Computed values

r2SCAN meta-GGA gives LiSr2InGe2 [Pnma] a real part of the dielectric function at 633 nm of 16 and an imaginary permittivity ε″ at 633 nm of 25.
r2SCAN meta-GGA gives Ni3Pt4Ga2 [C2/m] a formation energy of -0.4 eV/atom.
r²SCAN+U gives LiNpBr6 [R-3] a magnitude of the Np spin magnetic moment with spin-orbit coupling of 2.33 μB.
r2SCAN meta-GGA gives Ni5GeSb [P4/mmm] a V_zz at the Ge nucleus of 1.82 ×10²¹ V/m², an EFG asymmetry parameter η at the Ge site of 0.00, an absolute value of eQV_zz/h at the germanium nucleus of 8.64 MHz, a highest ν_NQR(Ge) of 1.44 MHz, a V_zz at the Sb nucleus of -1.63 ×10²¹ V/m² and an EFG asymmetry parameter η at the Sb site of 0.00.